MgAl7P7Te [Pmc21] by a fit to the RPA's screening (on r2SCAN's bands) => range-separation parameter of the model dielectric function 1.19 Å⁻¹
tin oxide (SnO2) [Imm2] by a fit to the RPA's screening (on r2SCAN's bands) => range-separation parameter of the model dielectric function 1.43 Å⁻¹